Calculated properties

Within HSE06, without spin-orbit coupling, Mg2Al2C2S (space group R-3m, no. 166) (wavelength: 300, thickness: 2000, diameter: 50, bias: 3, gap: HSE06, bands: semilocal) is found to have a calculated energy gap of the photodiode's absorbing layer of 2.50 eV.
Within HSE06, with r2SCAN's spin-orbit correction, Cs2MgH2F2 (space group I4/mmm) (wavelength: 248, thickness: 2000, diameter: 50, bias: 3, gap: HSE06, bands: semilocal) is found to have a calculated energy gap of the photodiode's absorbing layer of 4.65 eV.
Within HSE06, with r2SCAN's spin-orbit correction, magnesium tin nitride (MgSnN2) (space group P-4m2, no. 115) (wavelength: 470, thickness: 500, diameter: 20, bias: 1.2, gap: HSE06, bands: semilocal, hole mobility: 51) (remark: with an input set by hand) is found to have a calculated energy gap of the photodiode's absorbing layer of 2.03 eV.
the strontium calcium lead selenide SrCa2PbSe4 (space group P4/mmm, no. 123) (wavelength: 980, thickness: 1000, diameter: 20, bias: 1, gap: HSE06, bands: hse06) was studied in HSE06, with r2SCAN's spin-orbit correction, where its calculated energy gap of the photodiode's absorbing layer equals 0.49 eV.
diarsenic pentoxide (As2O5) (space group P21/c, no. 14) was studied in HSE06, with r2SCAN's spin-orbit correction, where its calculated energy gap of the photodiode's absorbing layer equals 3.28 eV.
Within HSE06, with r2SCAN's spin-orbit correction, Y2InSbO7 (space group Imma) (wavelength: 248, thickness: 2000, diameter: 50, bias: 3, gap: HSE06, bands: semilocal) is found to have a calculated energy gap of the photodiode's absorbing layer of 4.03 eV.
Within HSE06, with r2SCAN's spin-orbit correction, SnGeSeS (space group P21/m, no. 11) (wavelength: 670, thickness: 2500, diameter: 30, bias: 5, gap: HSE06, bands: semilocal) is found to have a calculated energy gap of the photodiode's absorbing layer of 1.27 eV.
Within HSE06, with r2SCAN's spin-orbit correction, GeAs4Se8 (space group F-43m, no. 216) is found to have a calculated energy gap of the photodiode's absorbing layer of 0.86 eV.
MgInAlO4 (space group P2/m) (wavelength: 213, thickness: 1000, diameter: 30, bias: 2, gap: HSE06, bands: semilocal) was studied in HSE06, with r2SCAN's spin-orbit correction, where its calculated energy gap of the photodiode's absorbing layer equals 4.37 eV.
Within HSE06, with r2SCAN's spin-orbit correction, bismuth disulfide (BiS2) (space group C2/m, no. 12) (wavelength: 530, thickness: 500, diameter: 5, bias: 0, gap: HSE06, bands: semilocal) is found to have a calculated energy gap of the photodiode's absorbing layer of 1.36 eV.
Within HSE06, with r2SCAN's spin-orbit correction, monoclinic SiAs (space group C2/m) is found to have a calculated energy gap of the photodiode's absorbing layer of 1.52 eV.
Within HSE06, with r2SCAN's spin-orbit correction, the potassium tin oxide K2Sn2O3 (space group R32, no. 155) (wavelength: 580, thickness: 600, diameter: 10, bias: 0.5, gap: HSE06, bands: semilocal) is found to have a calculated energy gap of the photodiode's absorbing layer of 1.56 eV.
the strontium gallium oxide Sr2Ga2O5 (space group Ima2, no. 46) (wavelength: 248, thickness: 2000, diameter: 80, bias: 5, gap: HSE06, bands: semilocal) was studied in HSE06, with r2SCAN's spin-orbit correction, where its calculated energy gap of the photodiode's absorbing layer equals 3.46 eV.
HgGaAsBr2 (space group Fddd) (wavelength: 355, thickness: 2000, diameter: 80, bias: 5, gap: HSE06, bands: semilocal) was studied in HSE06, with r2SCAN's spin-orbit correction, where its calculated energy gap of the photodiode's absorbing layer equals 2.29 eV.
SbAsSe2S (space group P21/c, no. 14) (wavelength: 430, thickness: 500, diameter: 20, bias: 1.2, gap: HSE06, bands: semilocal) was studied in HSE06, with r2SCAN's spin-orbit correction, where its calculated energy gap of the photodiode's absorbing layer equals 1.82 eV.
Within HSE06, with r2SCAN's spin-orbit correction, lithium gallium oxide (LiGaO2) (space group P41212, no. 92) (wavelength: 193, thickness: 1200, diameter: 40, bias: 3, gap: HSE06, bands: semilocal) is found to have a calculated energy gap of the photodiode's absorbing layer of 5.11 eV.